DFT results

MgScSe2I in I-4m2, tetragonal by PET-OMAD-S (machine-learned potential) (remark: without LO-TO splitting) → highest optical phonon frequency at Γ 302 cm^-1
NbCrSi in P-62m, +0.8% uniaxial strain along [11-20] by DFT-PBE → computed band gap 0.0 eV
HfTi3O8 in Cm, monoclinic, -1% biaxial strain parallel to (100) by DFT-PBE (remark: doubtful) → hole eff. mass (directional harmonic avg.) 5.491 m₀
monoclinic sodium nickel dioxide by DFT-PBE → magnetic moment per atom 0.2 μ_B/atom